Q: What does r²SCAN+rVV10 give for a gain peak (mostly the antisymmetric deformation of CH3 bonded to C) in the infrared difference spectrum (after less before, reacting groups only, field normal to the surface, 20 cm-1 line width) of the step EtSH → SEt* + H* (EtSH dissociates at a bond to H) on pristine Ru(0001) (1.0 nm² surface cell) (remark: not checked against measurements; the product may have lower forms)?
A: The infrared intensity per cell of a single line as high as the gain peak is 3.6 km/mol.

Q: What does r²SCAN + T-matrix give for the W_Si defect in 4H-SiC (polytype 4H, cubic (k) Si lattice site, charge state q = +2) (remark: not checked against measurements; the defect's scattering is probably a little low; a weak resonance can come from the cell's size)?
A: The resonant frequency of phonon–defect scattering is 3.7 THz.

Task: estimate the harmonic transition-state theory on RPBE//rev-vdW-DF2 result for CH4(ads) → CH3(ads) + H(ads) on Rh(111) at a CH precoverage of 4.0 nm⁻² (supercell area of 1.01 nm²).
Answer: 200 °C forward rate constant, log10(k/s⁻¹) 2.3, 300 °C forward rate constant, log10(k/s⁻¹) 3.7, 400 °C forward rate constant, log10(k/s⁻¹) 4.8, log10 of the backward rate constant in site⁻¹ s⁻¹ at 300 °C and unit coverages 8.8 and common logarithm of the reaction probability per surface collision from the gas phase at 300 °C, layer blocking not included -9.7

Task: estimate the r²SCAN result for a Ga atom (neighbours O at 1.80, 1.87, 1.87 and 1.90 Å; nearest metal In at 3.03 Å; 4.41 Å from the defect) at an O vacancy (charge +1; the missing O was bonded to 2 Ga and 1 Zn; nearest metals Ga at 1.1 Å, Zn at 2.1 Å, Ga at 2.8 Å, Ga at 3.0 Å and Ga at 3.2 Å) in amorphous InGaZnO4 (remark: a learned potential made the glass; this form is never the stable one in HSE06).
Answer: local s spin magnetization inside the PAW sphere 0.003 electrons, p-orbital spin population in the atom's PAW sphere 0.003 electrons and d-orbital spin population in the atom's PAW sphere 0.001 electrons

Q: What does optB88-vdW//r²SCAN+rVV10 give for an inhibitor layer of hexanethiol (bound by HexSH + OH* → C6H13S* + H2O) on amorphous HfO2 with 6.7 OH per nm² (1.19 nm² cell) (remark: r2SCAN+rVV10 missed its lab check on layers' densities and losses; one patch of a glass that a learned potential made; the full layer is unfavourable at 200 °C and 100 Pa)?
A: The saturation coverage θ_sat (filled until no sites remain or further molecules gain over 0.8 eV less than the first) is 4.2 molecules per nm².

Task: estimate the r²SCAN result for a free-standing 3.11 nm thick (111) film of Ir [Fm-3m] (14 atomic layers, with 7.8 H atoms/nm² adsorbed in an ordered layer on the top face) (remark: this method missed its lab check on elements' work functions).
Answer: WF (avg. of top and bottom faces) 5.52 eV

Task: estimate the rev-vdW-DF2//r²SCAN+rVV10 result for the etch step (*Si)SiI3 + I(g) → *Si• + SiI4(g) (I• breaking the last Si-Si back bond; once the site has reacted with 2 HI) on silicon (100)-(2×1) with a single hydrogen on each dimer atom (1.18 nm² supercell) (remark: r2SCAN+rVV10 missed its lab check on barriers; a barrierless path may exist; a lower path may exist; its electronic state is in doubt; other bonds change too; semilocal DFT tends to lower or remove radicals' barriers).
Answer: activation energy from the adsorbed state 1.02 eV and reverse barrier from the adsorbed products 1.77 eV

Q: What does detailed balance with unit sticking on rev-vdW-DF2 give for NH3 adsorbed on Co/Si-terminated CoSi2(110) (remark: this method missed its lab check on binding energies)?
A: The desorption rate constant at 200 °C, log10(k/s⁻¹) is 5.5, the desorption rate constant at 300 °C, log10(k/s⁻¹) is 7.2 and the desorption rate constant at 400 °C, log10(k/s⁻¹) is 8.3.

Q: What does r²SCAN on r²SCAN+rVV10 geometries give for an Al atom (in C5H13AlO; bonded to 2 C and O, and to O of the surface) of reacted AlMe2(OiPr) (inserted into a surface Si-O bond) on dehydrated amorphous SiO2 with strained, exposed Si sites and 1.4 free OH/nm² (areal coverage of 0.69 per square nanometer) (remark: one small patch, and a learned potential made the glass; the surface is metastable, as it has a lower form; other products may be lower)?
A: The Bader effective charge of aluminum in the ground state is 2.37 e, the QTAIM charge of Al in the presence of the core hole, including the hole's charge is 2.59 e and the gain in QTAIM electron population of the adsorbate due to the core hole (exaggerates the charge transfer) is 0.19.

Task: estimate the RPBE//r²SCAN+rVV10 result for the reaction RuCp2 → C10H9Ru* + H* (by C-H scission; RuCp2 = bis(cyclopentadienyl)ruthenium) on bare Mo(110) (1.12 nm² cell) (remark: r2SCAN+rVV10 missed its lab check on barriers; crowded by its periodic images).
Answer: ΔE‡ relative to the separated reactants -0.50 eV

Q: What does r²SCAN+rVV10 give for the reaction AlMe2(OiPr) → AlCH3* + CH3* + C3H7O* (in which further bonds part too; AlMe2(OiPr) = isopropoxodimethylaluminium) on pristine Co(0001) (surface cell area 0.84 nm²) (remark: other bonds change too)?
A: The Al–O separation at the saddle point for the bond that breaks is 2.69 Å and the lower bound on the saddle-point imaginary frequency is 117 cm⁻¹.

Q: What does ωB97M-V/SMD//B3LYP-D4 give for the third transition state in the aqueous cleavage of the B-F bond of [B(OH)3-F]⁻ by water (helped by HF) (3 further explicit waters, etchant at 1 mol/L, dissociative path; at this point: B-O forms)?
A: The intrinsic atomic orbital (IAO) charge on the B center is 0.92 e, the q_IAO(leaving F) is -0.60 e and the B-O Wiberg bond order (forming bond) is 0.31.

Task: estimate the RPBE//r²SCAN+rVV10 result for AlN(10-10), with one OH on each top Al and one H on each top N, after replacing 1.1 OH per nm² by F (0.93 nm² supercell) (remark: the starting surface has a lower form).
Answer: surface-modification-induced change in vacuum level relative to the electrostatic potential at the slab center 0.23 eV

Task: estimate the PBEsol on HSE06 geometries result for the C_Si-V_N associate in β-Si3N4 [No. 176] (charge -2, spin 1/2, on the N site with 3 Si at a mean 1.74 Å, about C1 symmetry, nucleus: Si with 4 N at 1.72 to 1.77 Å, 3.05 Å from the atom with the most spin).
Answer: atomic spin population (Voronoi partitioning) 0.024 electrons

Q: What does PBE0-D3(BJ)/SMD//B3LYP-D4 with no outer waters give for the aqueous-phase conversion of [Ru(H2O)6]³⁺ to [Ru(C4H5NO4)(H2O)3]⁺ by uptake of C4H5NO4²⁻ and loss of 3 H2O (ligand, in any protonation state: L-aspartate) (remark: the same calculation in ωB97M-V/SMD missed its lab check; the method's mean absolute error on like measurements is 8.8 log units)?
A: The log10 K_assoc at T = 25 °C is 45.0.

Q: What does a collision-limit estimate on PBE0-D3(BJ) give for the gas-phase reaction SbEt → Sb + Et (remark: not checked against measurements)?
A: The upper-limit estimate of log10(k_∞ / s⁻¹) at T = 200 °C is -4.4, the upper-limit estimate of log10(k_∞ / s⁻¹) at T = 300 °C is -0.8 and the upper-limit estimate of log10(k_∞ / s⁻¹) at T = 400 °C is 1.8.